Calculated properties

TASK gives interstitial H near the interface of amorphous Al2O3 on bixbyite In2O3(001) (0.9 Å into the bixbyite In2O3 from interface 1, bonded to 1 O at charge +1, bonded to 1 Al + 1 In at charge -1) (remark: one site in one model; shallow levels aren't counted; includes a wider rearrangement of the stack; its depth differs with its charge) a stable charge state across the band gap of bixbyite In$_2$O$_3$ of 1 e.